Calculated properties

crystal, space group, case, theory, remark, result
TiFePb, P6_3/mmc, -, SCAN+rVV10, not the ground state; doubtful, density of states within about 0.2 eV of the Fermi level 0.900 states/eV per atom; spin polarisation near the Fermi level -30.49 %; largest spin moment on one atom 2.480 μB
V2CSb, P63/mmc, +3% biaxial strain in the (0001) plane, r2SCAN+D3(BJ)-ATM, -, "density of states within about 0.2 eV of the Fermi level 0.902 states/eV per atom; energy relative to the unstrained cell 23.08 meV/atom; mean in-plane stress, positive in tension 9.020 GPa"
Ta5Mo2, C2/m, -, vdW-DF-cx, -, density of states within about 0.2 eV of the Fermi level 0.887 states/eV per atom
Ni5PbSi, P4/mmm, -, WC, -, density of states within about 0.2 eV of the Fermi level 0.255 states/eV per atom
NbW5Mo, Fmm2, (010)-plane biaxial strain: -1%, HSE, -, density of states within about 0.2 eV of the Fermi level 0.320 states/eV per atom
La2Ni4InSi3, P-4m2, -, HSE, -, density of states within about 0.2 eV of the Fermi level 0.462 states/eV per atom
V4N, Pm-3m, -, GGA-PBEsol, -, density of states within about 0.2 eV of the Fermi level 1.242 states/eV per atom; elastic constant C11 296.6 GPa; elastic constant C12 219.2 GPa; elastic constant C44 -12.10 GPa
TiMo3W2PtIr, Pm, -, rMS-RPBEl, -, density of states within about 0.2 eV of the Fermi level 0.943 states/eV per atom
Y4Rh3Pt, P4/mmm, -, GGA-PBEsol, -, density of states within about 0.2 eV of the Fermi level 0.506 states/eV per atom
Ti3NO2, P-3m1, -, r2SCAN+rVV10, -, density of states within about 0.2 eV of the Fermi level 0.525 states/eV per atom
CaSr3Pd, I4mm, -, r²SCAN, -, density of states within about 0.2 eV of the Fermi level 0.730 states/eV per atom; shear modulus (Hill average) 11.02 GPa; Young's modulus (Hill average) 27.24 GPa; elastic constant C11 38.83 GPa; elastic constant C12 10.94 GPa; elastic constant C13 9.03 GPa
Ta5Cr4, I4/mmm, (110)-plane biaxial strain: -3%, BLYP, -, density of states within about 0.2 eV of the Fermi level 0.788 states/eV per atom
WHf2Si2C5, R3m, -, LDA, -, density of states within about 0.2 eV of the Fermi level 0.263 states/eV per atom
Sc3RhNi2Ge3, Amm2, +6.75% shear deformation between [001] and [010], GGA-PBEsol, -, density of states within about 0.2 eV of the Fermi level 0.509 states/eV per atom; energy relative to the unstrained cell 17.31 meV/atom; shear stress 5.269 GPa
MgIr2Ga2, P4/mbm, external pressure of 6 GPa, r²SCAN, -, density of states within about 0.2 eV of the Fermi level 0.229 states/eV per atom
AgSbO2, R-3m, -, MS0, -, density of states within about 0.2 eV of the Fermi level 0.726 states/eV per atom; mean Fermi velocity 3.108 10⁵ m/s
TiSTe, P3m1, -, MS-PBEl, -, density of states within about 0.2 eV of the Fermi level 0.373 states/eV per atom
BaSrMg2In6, C222, (001)-plane biaxial strain: -4.5%, HSE, -, "density of states within about 0.2 eV of the Fermi level 0.286 states/eV per atom; energy relative to the unstrained cell 35.85 meV/atom; mean in-plane stress, positive in tension -4.692 GPa"
W2Co2NiRh, C2, (001)-plane biaxial strain: +1.6%, HSE, -, "density of states within about 0.2 eV of the Fermi level 0.547 states/eV per atom; energy relative to the unstrained cell 10.93 meV/atom; mean in-plane stress, positive in tension 8.348 GPa"
CoNi3GeSi3, R3, -, HSE, -, density of states within about 0.2 eV of the Fermi level 0.186 states/eV per atom
Cs2TlGaCl6, P4/mmm, cell parameters taken from Cs2TlInCl6, LAK, -, density of states within about 0.2 eV of the Fermi level 0.159 states/eV per atom
MnCoBi3, Cmmm, +3.6% shear deformation between [001] and [010], r²SCAN, -, density of states within about 0.2 eV of the Fermi level 0.490 states/eV per atom; spin polarisation near the Fermi level -7.16 %; largest spin moment on one atom 3.978 μB
Cr2Ir3Cu, P4/mmm, -, LDA, -, density of states within about 0.2 eV of the Fermi level 0.910 states/eV per atom
ZrPt5Cu2, I4/mmm, -, LDA, -, density of states within about 0.2 eV of the Fermi level 0.489 states/eV per atom